First-principles data

When the InGaAs (In fraction 0.75)/AlAsSb (Sb fraction 0.75) interface, (001) orientation, at the in-plane lattice constant of AlAs0.25Sb0.75 is calculated with HSE06 with spin–orbit coupling, the electron barrier from the first layer into the second is 1.21 eV, the hole barrier from the first layer into the second is -0.0562 eV, the theoretical first layer's gap is 0.319 eV and the theoretical second layer's gap is 1.47 eV.
When Mo (110) [Im-3m]/W (110) [Im-3m], fit 2 is calculated with r2SCAN+rVV10, the work of separation is 6.49 J/m², the shortest distance across is 2.72 Å and the contact potential is -0.320 eV.